Calculated properties

formula & space group & system & method & remark & result \\
\hline
NiOsZr$_6$ & I4/mmm & - & MACE-MPA-0 (machine-learned potential) & - & elastic stiffness c44 52.89 GPa; ν (Hill average) 0.354; polycrystalline longitudinal elastic wave velocity v$_l$ 4.624 km/s; speed of sound (shear waves, polycrystal) 2.199 km/s; Debye temperature from elastic constants 270.6 K \\
GaRhTe$_8$V$_3$ & R3m & - & SevenNet-0 (machine-learned potential) & - & elastic stiffness c44 8.76 GPa; ν (Hill average) 0.304; polycrystalline longitudinal elastic wave velocity v$_l$ 2.429 km/s; speed of sound (shear waves, polycrystal) 1.290 km/s; Debye temperature from elastic constants 144.8 K \\
Cu$_3$Pt$_2$Ti$_5$ & P3m1 & - & EAM (force field) & - & elastic stiffness c44 34.78 GPa; ν (Hill average) 0.360; polycrystalline longitudinal elastic wave velocity v$_l$ 4.408 km/s; speed of sound (shear waves, polycrystal) 2.059 km/s; Debye temperature from elastic constants 278.2 K \\
Co$_4$Si$_5$Ta & P4/mmm & - & PET-OMat-S (machine-learned potential) & - & elastic stiffness c44 67.42 GPa; ν (Hill average) 0.419; polycrystalline longitudinal elastic wave velocity v$_l$ 5.545 km/s; speed of sound (shear waves, polycrystal) 2.070 km/s; Debye temperature from elastic constants 307.9 K \\
Ga$_2$Ir$_3$Ta & P4/mmm & at 5 gigapascals & hybrid DFT (HSE06) & - & elastic stiffness c44 143.1 GPa; ν (Hill average) 0.305; polycrystalline longitudinal elastic wave velocity v$_l$ 5.197 km/s; speed of sound (shear waves, polycrystal) 2.751 km/s; Debye temperature from elastic constants 378.8 K \\
AlCu$_4$Mg$_3$ & I4/mmm & - & PET-MAD-S 1.6 (machine-learned potential) & - & elastic stiffness c44 75.89 GPa; ν (Hill average) 0.277; polycrystalline longitudinal elastic wave velocity v$_l$ 5.317 km/s; speed of sound (shear waves, polycrystal) 2.954 km/s; Debye temperature from elastic constants 402.1 K \\
B$_2$Pt$_3$Y & P6/mmm & - & MACE-MPA-0 (machine-learned potential) & - & elastic stiffness c44 93.85 GPa; ν (Hill average) 0.306; polycrystalline longitudinal elastic wave velocity v$_l$ 5.035 km/s; speed of sound (shear waves, polycrystal) 2.663 km/s; Debye temperature from elastic constants 365.4 K \\
Au$_2$BiIn & P4/mmm & - & DFT-PBEsol & - & elastic stiffness c44 0.05 GPa \\
As$_4$Mg$_2$SiSn & I$\bar{4}$2m & - & PET-MAD-S 1.6 (machine-learned potential) & - & elastic stiffness c44 34.40 GPa; ν (Hill average) 0.292; polycrystalline longitudinal elastic wave velocity v$_l$ 4.761 km/s; speed of sound (shear waves, polycrystal) 2.581 km/s; Debye temperature from elastic constants 291.3 K \\
CaAl2Te4 & I422 & - & PET-OMAD-S (machine-learned potential) & - & elastic stiffness c44 20.31 GPa; ν (Hill average) 0.269 \\
Fe4CoTl5 & P4/mmm & - & SevenNet-l3i5 (machine-learned potential) & - & elastic stiffness c44 37.35 GPa; ν (Hill average) 0.434 \\
HgInAsS & R3m & - & SOGGA & - & elastic stiffness c44 18.98 GPa; ν (Hill average) 0.335; polycrystalline longitudinal elastic wave velocity v$_l$ 3.623 km/s; speed of sound (shear waves, polycrystal) 1.807 km/s; Debye temperature from elastic constants 202.1 K \\
CrZn & P4/nmm & cell parameters taken from CrAl & MACE-MPA-0 (machine-learned potential) & - & elastic stiffness c44 64.33 GPa; ν (Hill average) 0.230; polycrystalline longitudinal elastic wave velocity v$_l$ 4.356 km/s; speed of sound (shear waves, polycrystal) 2.579 km/s; Debye temperature from elastic constants 359.7 K \\
In$_3$Mn$_2$Y$_3$ & P$\bar{6}$2m & - & SevenNet-l3i5 (machine-learned potential) & doubtful: it relaxed to a cell whose proportions differ from the given one's by over 8% & elastic stiffness c44 30.58 GPa; ν (Hill average) 0.347; polycrystalline longitudinal elastic wave velocity v$_l$ 3.573 km/s; speed of sound (shear waves, polycrystal) 1.729 km/s; Debye temperature from elastic constants 200.3 K \\
AgF$_6$V & R$\bar{3}$ & - & PET-MAD-S 1.6+D3(BJ) (machine-learned potential) & - & elastic stiffness c44 11.47 GPa; ν (Hill average) 0.348; polycrystalline longitudinal elastic wave velocity v$_l$ 2.874 km/s; speed of sound (shear waves, polycrystal) 1.388 km/s; Debye temperature from elastic constants 195.6 K \\
Lu2Ni8ZnAu & P-4m2 & - & PET-OMat-S (machine-learned potential) & - & elastic stiffness c44 72.03 GPa; ν (Hill average) 0.310; polycrystalline longitudinal elastic wave velocity v$_l$ 4.588 km/s; speed of sound (shear waves, polycrystal) 2.407 km/s; Debye temperature from elastic constants 336.6 K \\
K2FeSe2O6 & R-3m & - & MACE-MPA-0 (machine-learned potential) & - & elastic stiffness c44 8.14 GPa; ν (Hill average) 0.356; polycrystalline longitudinal elastic wave velocity v$_l$ 4.436 km/s; speed of sound (shear waves, polycrystal) 2.096 km/s; Debye temperature from elastic constants 277.2 K \\
CaHMnP & P6$_3$mc & - & SevenNet-l3i5 (machine-learned potential) & not the ground state & elastic stiffness c44 34.43 GPa; ν (Hill average) 0.184; polycrystalline longitudinal elastic wave velocity v$_l$ 5.028 km/s; speed of sound (shear waves, polycrystal) 3.127 km/s; Debye temperature from elastic constants 407.7 K \\
InAlPBi & P3m1 & - & DFT-PBEsol & - & elastic stiffness c44 18.79 GPa; ν (Hill average) 0.301; polycrystalline longitudinal elastic wave velocity v$_l$ 3.889 km/s; speed of sound (shear waves, polycrystal) 2.075 km/s; Debye temperature from elastic constants 226.1 K \\
Ag$_6$CaSn$_2$ & P4/mmm & - & MACE-MPA-0 (machine-learned potential) & - & elastic stiffness c44 12.80 GPa; ν (Hill average) 0.402; polycrystalline longitudinal elastic wave velocity v$_l$ 3.088 km/s; speed of sound (shear waves, polycrystal) 1.252 km/s; Debye temperature from elastic constants 150.3 K \\
Al$_4$NiRh$_2$ & R$\bar{3}$m & - & PET-OMat-S (machine-learned potential) & - & elastic stiffness c44 59.44 GPa; ν (Hill average) 0.309; polycrystalline longitudinal elastic wave velocity v$_l$ 6.204 km/s; speed of sound (shear waves, polycrystal) 3.261 km/s; Debye temperature from elastic constants 446.0 K \\
Br$_6$SnZn & R$\bar{3}$ & - & PET-MAD-S 1.6 (machine-learned potential) & - & elastic stiffness c44 15.10 GPa; ν (Hill average) 0.288; polycrystalline longitudinal elastic wave velocity v$_l$ 3.131 km/s; speed of sound (shear waves, polycrystal) 1.708 km/s; Debye temperature from elastic constants 187.2 K \\
HgMgSeTe & R3m & - & DFT-PBEsol & - & elastic stiffness c44 10.92 GPa; ν (Hill average) 0.365; polycrystalline longitudinal elastic wave velocity v$_l$ 3.207 km/s; speed of sound (shear waves, polycrystal) 1.480 km/s; Debye temperature from elastic constants 158.3 K \\
triple perovskite barium nickel niobate & - & - & CHGNet 0.3.0 (machine-learned potential) & - & elastic stiffness c44 47.84 GPa; ν (Hill average) 0.312; polycrystalline longitudinal elastic wave velocity v$_l$ 5.542 km/s; speed of sound (shear waves, polycrystal) 2.894 km/s; Debye temperature from elastic constants 398.6 K \\